Calculated properties

At the r²SCAN level, HfN [Fm-3m] (in tension along [110], other stresses relaxed) (remark: past the first instability in r2SCAN) shows a shortest Hf–N bond length at peak stress among bonds present in the unstrained crystal of 2.13 Å and a maximum Hf–N bond length at peak stress (bonds as defined in the unstrained crystal) of 2.63 Å.